Relaxed structures from a DFT study of the reaction Si-N-H* + BCl3 → Si-N-BCl2* + HCl (next cycle's ligand exchange; following N-H* + SiCl4 → N-SiCl3* + HCl and then N-SiCl3* + NH3 → N-SiCl2(NH2)* + HCl and then N-SiCl2(NH2)* + NH3 → N-SiCl(NH2)2* + HCl and then N-SiCl(NH2)2* + NH3 → N-Si(NH2)3* + HCl; the grafted Si is bonded to one NH of the surface) on β-Si3N4(0001) with 6.0 NH2 and 6.0 NH per nm²

They can include metastable forms, forms that only their symmetry keeps from distorting, and reference structures, such as a clean host or a free molecule. Many lattices were held, and may come from another functional. Learned potentials proposed many of the starting structures, and made any amorphous part.

A slab (1 B, 2 Cl, 49 H, 72 N and 46 Si atoms), relaxed in r2SCAN+rVV10 with the first 60 atoms held:
170
Lattice="13.1581 0 0 -6.5791 11.3953 0 0 0 25" pbc="T T F"
H 10.907 0.976 6
H 6.859 1.361 6
H 1.971 1.461 6
H 4.328 4.775 6
H 0.28 5.159 6
H 8.55 5.26 6
H -2.251 8.573 6
H 6.859 8.958 6
H 1.971 9.058 6
H 4.546 1.866 6.36
H -0.657 2.727 6.36
H 9.268 3.005 6.359
H -2.033 5.664 6.36
H 5.922 6.525 6.36
H 2.69 6.803 6.359
H 4.546 9.463 6.36
H -0.657 10.323 6.36
H -3.89 10.602 6.359
N 8.772 0 7.197
Si 10.487 0.212 7.197
Si 7.731 1.378 7.197
Si 1.52 2.207 7.197
N -0.203 2.392 7.197
N 4.609 2.426 7.197
N 8.752 2.779 7.197
N 2.193 3.798 7.197
Si 3.908 4.011 7.197
Si 1.152 5.177 7.197
Si 8.099 6.006 7.197
N -1.97 6.225 7.197
N 6.376 6.19 7.197
N 2.173 6.577 7.197
N -4.386 7.597 7.197
Si -2.672 7.809 7.197
Si 7.731 8.975 7.197
Si 1.52 9.804 7.197
N -0.203 9.989 7.197
N 4.609 10.023 7.197
N -4.406 10.375 7.197
N 4.386 0 8.649
N 10.985 1.02 8.649
N 1.97 1.372 8.649
N 6.782 1.406 8.649
Si 5.059 1.591 8.649
Si -1.152 2.42 8.649
Si 9.251 3.586 8.649
N -2.193 3.798 8.649
N 4.406 4.818 8.649
N 0.203 5.205 8.649
N 8.549 5.171 8.649
Si -1.52 5.39 8.649
Si 5.427 6.218 8.649
Si 2.672 7.384 8.649
N 4.386 7.597 8.649
N -2.173 8.617 8.649
N 1.97 8.969 8.649
N 6.782 9.003 8.649
Si 5.059 9.188 8.649
Si -1.152 10.017 8.649
Si -3.908 11.183 8.649
Si 10.493 0.2 10.104
Si 7.738 1.386 10.102
Si 1.504 2.207 10.103
N -0.222 2.391 10.097
N 4.618 2.413 10.094
N 8.76 2.79 10.094
N 2.192 3.798 10.131
Si 3.914 3.998 10.101
Si 1.159 5.189 10.102
Si 8.086 6.01 10.1
N -1.961 6.211 10.095
N 6.361 6.19 10.094
N 2.182 6.59 10.094
N -4.384 7.599 10.131
Si -2.663 7.798 10.102
Si 7.739 8.988 10.101
Si 1.505 9.802 10.104
N -0.219 9.989 10.092
N 4.62 10.01 10.096
N -4.4 10.39 10.094
N 2.194 11.392 10.132
Si 9.244 3.606 11.548
Si -1.167 10.011 11.55
N 4.382 0.003 11.639
N 10.987 1.001 11.562
N 1.945 1.374 11.557
N 6.798 1.418 11.555
Si 5.079 1.587 11.555
Si -1.165 2.404 11.56
N 4.413 4.798 11.555
N 0.216 5.222 11.558
N 8.535 5.181 11.554
Si -1.504 5.385 11.556
Si 5.417 6.204 11.554
Si 2.672 7.401 11.553
N 4.39 7.597 11.646
N -2.165 8.599 11.556
N 1.943 8.968 11.561
N 6.8 9.014 11.557
Si 5.08 9.184 11.554
Si -3.914 11.2 11.555
N 10.963 3.798 11.652
N -0.16 2.427 12.945
N 4.574 2.449 12.939
N 8.732 2.736 12.927
N -2.02 6.249 12.938
N 6.422 6.219 12.936
N 2.204 6.503 12.936
N -0.164 10.042 12.927
N 4.571 10.056 12.93
N -4.402 10.322 12.937
Si 10.472 0.223 13.031
Si 7.715 1.363 13.027
Si 1.538 2.204 13.023
Si 3.903 4.015 13.016
Si 1.151 5.153 13.017
Si 8.115 6.009 13.017
Si -2.679 7.825 13.019
Si 7.726 8.962 13.022
Si 1.526 9.816 13.023
N 8.77 0.004 13.18
N 2.197 3.792 13.173
N -4.383 7.597 13.188
H 4.171 1.816 13.63
H -0.471 3.143 13.605
H -2.433 5.614 13.622
H 2.997 6.384 13.574
H 6.08 6.894 13.622
H -3.652 10.293 13.628
H -0.507 10.728 13.601
H 9.421 2.828 13.665
H 4.257 9.429 13.667
H 1.879 7.905 14.199
N 6.753 1.291 14.447
N 2.102 1.379 14.43
N 4.326 4.926 14.42
N 0.152 5.092 14.425
N 8.659 5.171 14.435
N -2.213 8.72 14.424
N 1.96 8.904 14.408
N 6.725 8.895 14.429
N 10.975 0.962 14.506
H 11.876 1.424 14.513
H -0.52 5.839 14.547
H -1.223 8.909 14.517
H 1.773 0.436 14.583
H 8.236 4.269 14.611
H 5.3 5.155 14.563
H 6.092 9.664 14.6
H 6.096 2.026 14.662
H 10.299 1.455 15.072
H 7.194 0.88 15.262
H 2.056 1.929 15.279
H 3.897 4.596 15.276
H 0.656 4.899 15.283
H 8.618 5.744 15.27
H -2.611 8.377 15.289
H 7.206 8.621 15.276
H 4.157 10.766 15.941
Si 2.343 9.269 16.026
H 0.189 10.266 16.311
N 3.848 9.932 16.44
H 4.619 9.308 16.623
N 1.152 10.359 16.598
H 1.286 7.357 16.847
N 2.249 7.679 16.811
B 3.141 6.68 17.154
Cl 4.898 6.891 17.226
H 1.226 10.741 17.529
Cl 2.534 5.051 17.583

A slab (1 B, 2 Cl, 49 H, 72 N and 46 Si atoms), relaxed in r2SCAN+rVV10 with the first 60 atoms held:
170
Lattice="13.1581 0 0 -6.5791 11.3953 0 0 0 25" pbc="T T F"
H 10.907 0.976 6
H 6.859 1.361 6
H 1.971 1.461 6
H 4.328 4.775 6
H 0.28 5.159 6
H 8.55 5.26 6
H -2.251 8.573 6
H 6.859 8.958 6
H 1.971 9.058 6
H 4.546 1.866 6.36
H -0.657 2.727 6.36
H 9.268 3.005 6.359
H -2.033 5.664 6.36
H 5.922 6.525 6.36
H 2.69 6.803 6.359
H 4.546 9.463 6.36
H -0.657 10.323 6.36
H -3.89 10.602 6.359
N 8.772 0 7.197
Si 10.487 0.212 7.197
Si 7.731 1.378 7.197
Si 1.52 2.207 7.197
N -0.203 2.392 7.197
N 4.609 2.426 7.197
N 8.752 2.779 7.197
N 2.193 3.798 7.197
Si 3.908 4.011 7.197
Si 1.152 5.177 7.197
Si 8.099 6.006 7.197
N -1.97 6.225 7.197
N 6.376 6.19 7.197
N 2.173 6.577 7.197
N -4.386 7.597 7.197
Si -2.672 7.809 7.197
Si 7.731 8.975 7.197
Si 1.52 9.804 7.197
N -0.203 9.989 7.197
N 4.609 10.023 7.197
N -4.406 10.375 7.197
N 4.386 0 8.649
N 10.985 1.02 8.649
N 1.97 1.372 8.649
N 6.782 1.406 8.649
Si 5.059 1.591 8.649
Si -1.152 2.42 8.649
Si 9.251 3.586 8.649
N -2.193 3.798 8.649
N 4.406 4.818 8.649
N 0.203 5.205 8.649
N 8.549 5.171 8.649
Si -1.52 5.39 8.649
Si 5.427 6.218 8.649
Si 2.672 7.384 8.649
N 4.386 7.597 8.649
N -2.173 8.617 8.649
N 1.97 8.969 8.649
N 6.782 9.003 8.649
Si 5.059 9.188 8.649
Si -1.152 10.017 8.649
Si -3.908 11.183 8.649
Si 10.493 0.201 10.104
Si 7.738 1.386 10.103
Si 1.504 2.208 10.102
N -0.221 2.391 10.096
N 4.62 2.414 10.096
N 8.76 2.79 10.094
N 2.193 3.798 10.13
Si 3.914 3.998 10.102
Si 1.16 5.188 10.1
Si 8.086 6.008 10.1
N -1.962 6.211 10.095
N 6.36 6.19 10.095
N 2.183 6.59 10.095
N -4.385 7.597 10.13
Si -2.664 7.798 10.101
Si 7.74 8.987 10.1
Si 1.505 9.802 10.105
N -0.219 9.989 10.092
N 4.619 10.01 10.095
N -4.4 10.389 10.093
N 2.194 11.392 10.132
Si 9.244 3.604 11.55
Si -1.167 10.012 11.549
N 4.384 0.006 11.639
N 10.987 1.001 11.56
N 1.947 1.374 11.556
N 6.8 1.417 11.558
Si 5.082 1.59 11.558
Si -1.165 2.405 11.559
N 4.411 4.8 11.558
N 0.216 5.216 11.552
N 8.535 5.179 11.554
Si -1.503 5.385 11.555
Si 5.417 6.204 11.556
Si 2.668 7.401 11.556
N -2.168 8.603 11.553
N 1.944 8.97 11.564
N 6.798 9.009 11.555
Si 5.078 9.182 11.553
Si -3.911 11.201 11.553
N 10.964 3.797 11.652
N 4.387 7.596 11.651
N -0.159 2.425 12.944
N 4.58 2.455 12.945
N 8.734 2.732 12.929
N 6.425 6.216 12.938
N -2.012 6.254 12.934
N 2.188 6.505 12.937
N -0.166 10.038 12.924
N 4.578 10.058 12.928
N -4.397 10.321 12.934
Si 10.473 0.224 13.029
Si 7.718 1.358 13.03
Si 1.538 2.202 13.021
Si 3.901 4.019 13.021
Si 1.145 5.148 13.014
Si 8.12 6.008 13.018
Si -2.674 7.827 13.018
Si 7.734 8.959 13.012
Si 1.522 9.814 13.029
N 2.196 3.79 13.174
N -4.38 7.595 13.184
N 2.194 11.394 13.181
H 4.176 1.821 13.635
H -0.467 3.152 13.594
H -2.405 5.621 13.63
H 2.97 6.408 13.59
H 6.077 6.879 13.63
H -3.64 10.279 13.618
H -0.521 10.694 13.619
H 9.432 2.812 13.66
H 4.278 9.434 13.673
H 1.788 7.91 14.236
N 2.104 1.375 14.427
N 4.323 4.933 14.43
N 0.14 5.064 14.411
N 8.665 5.173 14.434
N -2.226 8.725 14.425
N 1.928 8.904 14.427
N 6.74 8.926 14.437
N 10.973 0.972 14.5
N 6.762 1.281 14.455
H 11.855 1.466 14.512
H 1.788 0.425 14.567
H 8.259 4.265 14.618
H 5.306 5.108 14.589
H -0.506 5.821 14.587
H -1.234 8.882 14.557
H 6.157 9.747 14.553
H 6.103 2.012 14.675
H 10.283 1.403 15.099
H 7.215 0.878 15.268
H 2.038 1.915 15.281
H 3.859 4.624 15.276
H 0.611 4.782 15.261
H 8.662 5.743 15.27
H -2.643 8.372 15.277
H 7.293 8.771 15.273
H 4.302 10.696 15.853
Si 2.454 9.245 16.008
H 4.8 9.152 16.19
N 4.039 9.812 16.29
H 0.419 10.286 16.584
N 1.415 10.418 16.694
N 2.491 7.652 16.789
H 3.419 7.257 16.892
Cl -0.233 7.294 17.111
B 1.47 6.799 17.151
H 1.624 10.754 17.624
Cl 1.813 5.133 17.693

A slab (1 B, 2 Cl, 49 H, 72 N and 46 Si atoms), relaxed in r2SCAN+rVV10 with the first 60 atoms held:
170
Lattice="13.1581 0 0 -6.5791 11.3953 0 0 0 25" pbc="T T F"
H 10.907 0.976 6
H 6.859 1.361 6
H 1.971 1.461 6
H 4.328 4.775 6
H 0.28 5.159 6
H 8.55 5.26 6
H -2.251 8.573 6
H 6.859 8.958 6
H 1.971 9.058 6
H 4.546 1.866 6.36
H -0.657 2.727 6.36
H 9.268 3.005 6.359
H -2.033 5.664 6.36
H 5.922 6.525 6.36
H 2.69 6.803 6.359
H 4.546 9.463 6.36
H -0.657 10.323 6.36
H -3.89 10.602 6.359
N 8.772 0 7.197
Si 10.487 0.212 7.197
Si 7.731 1.378 7.197
Si 1.52 2.207 7.197
N -0.203 2.392 7.197
N 4.609 2.426 7.197
N 8.752 2.779 7.197
N 2.193 3.798 7.197
Si 3.908 4.011 7.197
Si 1.152 5.177 7.197
Si 8.099 6.006 7.197
N -1.97 6.225 7.197
N 6.376 6.19 7.197
N 2.173 6.577 7.197
N -4.386 7.597 7.197
Si -2.672 7.809 7.197
Si 7.731 8.975 7.197
Si 1.52 9.804 7.197
N -0.203 9.989 7.197
N 4.609 10.023 7.197
N -4.406 10.375 7.197
N 4.386 0 8.649
N 10.985 1.02 8.649
N 1.97 1.372 8.649
N 6.782 1.406 8.649
Si 5.059 1.591 8.649
Si -1.152 2.42 8.649
Si 9.251 3.586 8.649
N -2.193 3.798 8.649
N 4.406 4.818 8.649
N 0.203 5.205 8.649
N 8.549 5.171 8.649
Si -1.52 5.39 8.649
Si 5.427 6.218 8.649
Si 2.672 7.384 8.649
N 4.386 7.597 8.649
N -2.173 8.617 8.649
N 1.97 8.969 8.649
N 6.782 9.003 8.649
Si 5.059 9.188 8.649
Si -1.152 10.017 8.649
Si -3.908 11.183 8.649
Si 10.492 0.2 10.104
Si 7.737 1.39 10.104
Si 1.504 2.208 10.102
N -0.22 2.39 10.095
N 4.616 2.415 10.091
N 8.76 2.791 10.092
N 2.193 3.799 10.133
Si 3.914 3.999 10.102
Si 1.16 5.19 10.102
Si 8.086 6.006 10.103
N -1.96 6.212 10.094
N 6.361 6.189 10.094
N 2.183 6.592 10.095
N -4.384 7.596 10.131
Si -2.663 7.797 10.102
Si 7.739 8.985 10.1
Si 1.505 9.802 10.106
N -0.219 9.991 10.092
N 4.617 10.009 10.097
N -4.402 10.389 10.092
N 2.191 11.394 10.135
Si -1.169 10.013 11.549
N 4.378 0.004 11.632
N 10.991 0.998 11.559
N 1.943 1.375 11.556
N 6.792 1.429 11.561
Si 5.07 1.588 11.55
Si -1.164 2.404 11.557
Si 9.252 3.601 11.551
N -2.189 3.797 11.638
N 4.415 4.797 11.557
N 0.217 5.221 11.556
N 8.535 5.172 11.554
Si -1.502 5.383 11.553
Si 5.419 6.204 11.557
Si 2.67 7.402 11.557
N -2.163 8.599 11.555
N 1.942 8.971 11.568
N 6.799 9.011 11.555
Si 5.079 9.183 11.557
Si -3.917 11.2 11.551
N 4.389 7.596 11.651
N -0.164 2.417 12.943
N 4.535 2.437 12.934
N 8.777 2.719 12.931
N -2.013 6.245 12.935
N 6.431 6.217 12.935
N 2.194 6.507 12.936
N -0.166 10.055 12.923
N 4.577 10.057 12.938
N -4.395 10.317 12.932
Si 10.479 0.229 13.029
Si 7.73 1.371 13.021
Si 1.53 2.206 13.02
Si 3.893 4.021 13.018
Si 1.143 5.156 13.019
Si 8.125 6.002 13.021
Si -2.67 7.82 13.018
Si 7.738 8.952 13.01
Si 1.521 9.815 13.033
N 8.775 0 13.188
N 2.19 3.795 13.18
N -4.375 7.591 13.179
H 4.057 1.807 13.584
H 9.543 2.674 13.604
H -0.5 3.099 13.625
H -2.441 5.613 13.614
H 2.972 6.416 13.595
H 6.083 6.877 13.63
H -3.632 10.266 13.609
H -0.526 10.686 13.637
H 4.273 9.434 13.684
H 5.925 1.983 14.339
H 1.754 7.914 14.251
N 10.901 1.119 14.441
N 2.107 1.373 14.418
N 6.735 1.375 14.438
N 4.34 4.929 14.416
N 0.144 5.098 14.426
N 8.687 5.167 14.424
N -2.224 8.72 14.423
N 1.899 8.909 14.441
N 6.748 8.902 14.431
H 1.814 0.415 14.55
H -0.539 5.837 14.536
H 11.86 1.371 14.628
H 8.383 4.213 14.56
H 5.324 5.108 14.566
H -1.241 8.918 14.563
H 6.137 9.698 14.559
H 10.359 0.944 15.277
H 7.232 1.661 15.277
H 2.06 1.901 15.28
H 3.882 4.65 15.273
H 0.655 4.939 15.286
H 8.642 5.695 15.286
H -2.659 8.401 15.279
H 7.283 8.726 15.274
H 1.278 11.223 15.72
Si 2.477 9.21 16.015
H 4.774 8.58 16.056
H 4.615 10.235 16.166
N 4.156 9.344 16.286
N 1.847 10.796 16.449
H 1.029 7.54 16.877
N 1.98 7.869 16.95
B 8.548 0.128 17.621
Cl 7.919 1.797 17.731
H 2.311 7.803 17.902
Cl 2.76 10.886 19.065
